Calculated properties

formula, space group, functional, result, experiment
fluorite-type SnO2, Fm-3m, HSE, calculated minimum vertical gap between the valence and conduction bands 3.34 eV; density ρ 7.79 g/cm3; decomposition energy ΔEd (compound minus competing phases) 306 meV/atom, "SnO2 (rutile, P42/mnm): band gap 3.7 eV, density 6.994 g/cm³"
Ti2Fe4SnSi, P4/mmm, r²SCAN, calculated minimum vertical gap between the valence and conduction bands 0.56 eV, -
orthorhombic LiMoO2(AsO4), Pna21, HSE, calculated minimum vertical gap between the valence and conduction bands 4.17 eV; calculated fundamental gap including spin–orbit effects 4.13 eV, -
orthorhombic NaGaO2, Pnma, HSE, calculated minimum vertical gap between the valence and conduction bands 4.27 eV, -
tetragonal Cu2ZnSiSe4, I-42m, HSE, calculated minimum vertical gap between the valence and conduction bands 1.57 eV; calculated fundamental gap including spin–orbit effects 1.49 eV, "Cu2ZnSiSe4 (wurtz-stannite, Pmn21): smallest direct gap 2.35 eV (300 K), band gap 2.2 eV (300 K, indirect)"
rhombohedral Cs2TiW3O12, R3m, HSE, calculated minimum vertical gap between the valence and conduction bands 3.97 eV, -
orthorhombic AcInO3, Pnma, r²SCAN, calculated minimum vertical gap between the valence and conduction bands 3.14 eV, -
rhombohedral SrCa2WO6, R3, HSE, calculated minimum vertical gap between the valence and conduction bands 4.85 eV; density ρ 5.47 g/cm3; decomposition energy ΔEd (compound minus competing phases) 35 meV/atom, -